* AuPd2Sr4 (space group No. 166): vdW-DF-C09 theoretical band gap 0.00 eV
* CrPbF6 (space group No. 87): HSE06 hybrid DFT magnetic moment 0.25 μ_B/atom
* CI2Se4 (space group Pna21), at 2 GPa: HSE06+D3 theoretical band gap 2.10 eV
* Mg2CdHf (space group No. 123), in the unit cell of TiCdMg2: BEEF-vdW C13 69.17 GPa, C33 97.31 GPa, C44 62.44 GPa, Poisson's ratio νH in the Hill approximation 0.340